Formula & Space group & System & Theory & Remark & Result \\
\hline
hafnium disulfide & No. 166 & interstitial S & r2SCAN+rVV10 with HSE06 band edges & - & zero-phonon line for electron capture in charge state +2 1.01 eV; reorganization energy for electron capture by the q = +2 defect 0.90 eV; average vibrational quantum for electron capture by a centre of charge +2 22 meV; classical energy barrier to non-radiative electron capture by the defect in charge state +2 0.00 eV \\
C14H14N12O6Zn & No. 2 & substitutional F impurity at the O site, Wyckoff position 2i (0.31, 0.17, 0.0), chemical potentials set by the decomposition products & r2SCAN+rVV10 with HSE06 band edges & further charges may be stable & formation energy (EF = Eg/2) 0.82 eV \\
ordered ZnSe0.8S0.2 & No. 160 & - & r2SCAN meta-GGA & - & formation enthalpy -0.9 eV atom⁻¹ \\
SrCuSeF & No. 129 & substitutional Tm impurity at the Sr site & HSE06 hybrid DFT & further charges may be stable; 4f levels left out & (+/0) charge transition level above the VBM 2.46 eV; (+/0) charge transition level below the CBM 0.03 eV \\
La4SiO8 & No. 62 & O vacancy defect, 8d site (0.0, 0.51, 0.26) & r2SCAN with HSE06 band edges & - & free-to-bound emission linewidth at 300 K (hole capture in charge state +1) 0.61 eV \\
calcium metatantalate & No. 62 & (100) slab, terminated by 2 O, with Ca beneath, from the bulk band edges & r2SCAN meta-GGA & - & electron affinity (EA) 3.5 eV \\
Ti2MoC3 (titanium molybdenum carbide) & No. 62 & (010) slab, Ti2MoC3-terminated, with Ti2MoC3 beneath & r2SCAN meta-GGA & - & surface energy σ 1.4 J/m2 \\
anatase (titanium dioxide) & - & substitutional N impurity at the O site neighboring a substitutional F impurity at the O site & HSE06 hybrid DFT & F_O–N_O(+8) may not be converged & metastable (8+/7+) charge transition level above the VBM 1.28 eV; metastable (8+/7+) charge transition level below the CBM 2.37 eV \\
Li4Ca2MgSi2N6 & C2/m & C on N's site, site 4i at 0.38 0 0.69, in the growth that favours it most & r2SCAN with HSE06 band edges & - & E_form at the VBM (q = +1) 1.06 eV; E_form at the VBM (q = 0) 1.54 eV; E_form at the VBM (q = -1) 3.16 eV \\
Rb2Hg2SnTe4 (rubidium mercury tin telluride) & No. 12 & excess electron self-trapped as a small polaron & r2SCAN+rVV10 & no self-trapped carrier was found & polaron self-trapping energy 0.00 eV \\
hafnia & - & Al(i) migration, polar orthorhombic, 1+ charge state & r2SCAN meta-GGA & this method missed its lab check & migration energy barrier in the [0 0 1] direction 2.13 eV \\
silicon & No. 227 & N(i) migration, diamond-cubic, 1- charge state & HSE06 hybrid DFT & - & energy barrier for three-dimensional migration 0.48 eV \\
cubic Laves phase EuPt2 & - & (111) slab, terminated by a half layer of Pt, with Eu beneath & r2SCAN meta-GGA & - & sphere-integrated magnetic moment of the topmost europium atoms 6.87 Bohr magnetons \\
Cu2GaAlTe4 & I-42m & (001) surface, ending in half a plane of Cu over 2 Te, from the bulk band edges & HSE06 hybrid DFT & - & electron affinity (EA) 3.8 eV \\
xenotime-type scandium phosphate & - & substitutional C impurity at the O site & HSE06 hybrid DFT & further charges may be stable & (4+/2+) charge transition level above the VBM 1.91 eV; (4+/2+) charge transition level below the CBM 4.79 eV; (2+/+) charge transition level above the VBM 2.22 eV; (2+/+) charge transition level below the CBM 4.48 eV; (+/0) charge transition level above the VBM 2.75 eV; (+/0) charge transition level below the CBM 3.95 eV \\
Cu10Hg3Zn2Sn5S20 & No. 5 & (001) slab, terminated by a half layer of Hg, with S, Cu, S, Sn and S beneath, from the bulk band edges & r2SCAN meta-GGA & - & ionization potential 5.0 eV \\